First-principles data

According to MACE-MPA-0 (machine-learned potential), the molybdenum phosphide Mo3P (I-42m) (+1.6% uniaxial strain along [100]) has an elastic strain energy of 1.588 meV atom⁻¹ and a uniaxial tensile stress (negative in compression) of 2.248 GPa. According to SevenNet-0 (machine-learned potential), the gadolinium ruthenium germanide GdRu2Ge2 (I4/mmm) (-1% biaxial strain in the (001) plane) has an elastic strain energy of 2.158 meV atom⁻¹ and a mean in-plane stress σ_∥ (positive = tensile) of -1.812 GPa. At the SevenNet-0 (machine-learned potential) level, the silver cadmium vanadium oxide AgCdVO4 (Pnma) (-3.6% uniaxial strain along [001], other dimensions held) shows an elastic strain energy of 6.849 meV atom⁻¹ and a uniaxial tensile stress (negative in compression) of -4.394 GPa. At the PET-OMat-S (machine-learned potential) level, a 2D form of GeBiSbTe4 (-1% uniaxial strain in its plane, at right angles to a shortest lattice vector) shows an elastic strain energy of 0.324 meV atom⁻¹ and a uniaxial stress as force per unit width (positive for tension) of -0.478 N/m. At the PET-MAD-S 1.6 (machine-learned potential) level, the hafnium zirconium oxide HfZr3O8 (P-4m2) (-2% uniaxial strain along [001]) shows an elastic strain energy of 4.275 meV atom⁻¹ and a uniaxial tensile stress (negative in compression) of -6.268 GPa. According to GGA-PBE, Na2ZnSi2O6 (Fdd2) (+2.25% uniaxial strain along [010], other dimensions held) has an elastic strain energy of 1.938 meV atom⁻¹ and a uniaxial tensile stress (negative in compression) of 2.347 GPa. According to GGA-PBEsol, beta-Ge3N4 (P63/m) (+1.5% biaxial strain in the (0001) plane) has an elastic strain energy of 6.986 meV atom⁻¹ and a mean in-plane stress σ_∥ (positive = tensile) of 5.922 GPa. At the GGA-PBE level, HfSiO4 (Cmmm) (+2.4% biaxial strain in the (100) plane) shows an elastic strain energy of 16.65 meV atom⁻¹ and a mean in-plane stress σ_∥ (positive = tensile) of 10.58 GPa. At the PET-OMAD-S (machine-learned potential) level, α-TeO2 (P41212) (-3.6% uniaxial strain along [110]) shows an elastic strain energy of 8.156 meV atom⁻¹ and a uniaxial tensile stress (negative in compression) of -5.331 GPa. At the PET-OMat-S (machine-learned potential) level, a sheet of CuTe (+3% biaxial strain in its plane) shows an elastic strain energy of 15.50 meV atom⁻¹ and an average in-plane stress σ_2D (+ tensile, − compressive) of 2.266 N/m. At the GGA-PBE level, Ga4P3Sb (Amm2) (+1.5% uniaxial strain along [100], other dimensions held) shows an elastic strain energy of 1.838 meV atom⁻¹ and a uniaxial tensile stress (negative in compression) of 1.831 GPa. According to LDA, a 2D form of indium sulfide InS (+0.8% uniaxial strain in its plane, at right angles to a shortest lattice vector) has an elastic strain energy of 0.365 meV atom⁻¹ and a uniaxial stress as force per unit width (positive for tension) of 0.469 N/m. According to GGA-PBEsol, anatase TiO2 (I41/amd) (+3% biaxial strain in the (001) plane, other dimensions held) has an elastic strain energy of 28.39 meV atom⁻¹ and a mean in-plane stress σ_∥ (positive = tensile) of 12.74 GPa. At the PET-OMat-S (machine-learned potential) level, a 2D form of Hf3ZrSe4Te4 (-3% biaxial strain in its plane) shows an elastic strain energy of 14.03 meV atom⁻¹ and an average in-plane stress σ_2D (+ tensile, − compressive) of -1.723 N/m. According to SevenNet-0 (machine-learned potential), CaZn2Cu3 intermetallic (Cmmm) (+3% uniaxial strain along [100], other dimensions held) has an elastic strain energy of 3.620 meV atom⁻¹ and a uniaxial tensile stress (negative in compression) of 2.337 GPa. According to GGA-PBE, YIn3N4 (Cmmm) (-1.5% biaxial strain in the (100) plane) has an elastic strain energy of 6.511 meV atom⁻¹ and a mean in-plane stress σ_∥ (positive = tensile) of -5.082 GPa. According to SevenNet-l3i5 (machine-learned potential), Ge3SiO8 (R-3) (+1.2% biaxial strain in the (0001) plane) has an elastic strain energy of 3.979 meV atom⁻¹ and a mean in-plane stress σ_∥ (positive = tensile) of 6.062 GPa. According to GFN1-xTB (tight binding), In3P2As (Pmm2) (-2% biaxial strain in the (001) plane) has an elastic strain energy of 4.659 meV atom⁻¹ and a mean in-plane stress σ_∥ (positive = tensile) of -1.398 GPa. According to MEAM (force field), FeCoNi intermetallic (Imm2) (+3% uniaxial strain along [010], other dimensions held) has an elastic strain energy of 7.885 meV atom⁻¹ and a uniaxial tensile stress (negative in compression) of 7.231 GPa. At the GFN1-xTB (tight binding) level, rock-salt GaN (Fm-3m) (-4.5% biaxial strain in the (001) plane, other dimensions held) shows an elastic strain energy of 44.98 meV atom⁻¹ and a mean in-plane stress σ_∥ (positive = tensile) of -16.45 GPa. According to GGA-PBEsol, Mg5Zn2O7 (R-3m) (+4.5% uniaxial strain along [11-20]) has an elastic strain energy of 14.15 meV atom⁻¹ and a uniaxial tensile stress (negative in compression) of 10.46 GPa. At the PBE+D3(BJ) level, Sn4SSe5Te2 (P3m1) (+3% biaxial strain in the (0001) plane) (remark: doubtful) shows an elastic strain energy of 11.00 meV atom⁻¹. At the PET-MAD-S 1.6 (machine-learned potential) level, the scandium sodium fluoride ScNaF4 (R-3m) (+2.4% uniaxial strain along [0001], other dimensions held) shows an elastic strain energy of 1.890 meV atom⁻¹ and a uniaxial tensile stress (negative in compression) of 2.044 GPa. At the PET-MAD-S 1.6 (machine-learned potential) level, the silver indium scandium oxide Ag2InScO4 (P-3m1) (+2% biaxial strain in the (0001) plane, other dimensions held) shows an elastic strain energy of 8.816 meV atom⁻¹ and a mean in-plane stress σ_∥ (positive = tensile) of 4.753 GPa. According to PET-OMat-S (machine-learned potential), Rh2Sn (Pnma) (+1% uniaxial strain along [010]) has an elastic strain energy of 0.711 meV atom⁻¹ and a uniaxial tensile stress (negative in compression) of 1.415 GPa. According to r²SCAN, SnSiGeO6 (P1) (-1.5% biaxial strain in the (001) plane) has an elastic strain energy of 1.230 meV atom⁻¹ and a mean in-plane stress σ_∥ (positive = tensile) of -0.949 GPa. At the bond-order (force field) level, Cd3SeTe2 (P3m1) (+1% uniaxial strain along [1-100], other dimensions held) shows an elastic strain energy of 0.659 meV atom⁻¹ and a uniaxial tensile stress (negative in compression) of 0.665 GPa. At the Stillinger-Weber (force field) level, cubic CdSe (F-43m) (-1.5% biaxial strain in the (111) plane) shows an elastic strain energy of 4.526 meV atom⁻¹ and a mean in-plane stress σ_∥ (positive = tensile) of -1.781 GPa. According to SCAN, cubic perovskite PbGeO3 (-2% uniaxial strain along [001]) has an elastic strain energy of 3.747 meV atom⁻¹ and a uniaxial tensile stress (negative in compression) of -5.269 GPa. At the PET-OMat-S (machine-learned potential) level, Ba2CaOsO6 (Fm-3m) (+1% biaxial strain in the (111) plane) (remark: not the ground state) shows an elastic strain energy of 1.656 meV atom⁻¹ and a mean in-plane stress σ_∥ (positive = tensile) of 1.760 GPa. At the GFN1-xTB (tight binding) level, zincblende InAs (+1.8% shear strain between [001] and [110]) shows an elastic strain energy of 0.520 meV atom⁻¹ and a τ_shear of 0.336 GPa. According to GFN1-xTB (tight binding), SnSi3CGe3 (Cm) (+3% biaxial strain in the (001) plane, other dimensions held) has an elastic strain energy of 21.75 meV atom⁻¹ and a mean in-plane stress σ_∥ (positive = tensile) of 5.302 GPa.